DFT results

formula  case  theory  remark  Ea from the adsorbed reactant [eV]
reaction Ni(tmeda)(CH3)Cl* → Ni(tmeda)Cl* + CH3* on Al-terminated NiAl(100)  tmeda: tetramethylethylenediamine  RPBE//rev-vdW-DF2  a bond is so stretched that an adsorbate may be little more than its pieces; the saddle has no imaginary mode on a rigid slab  0.31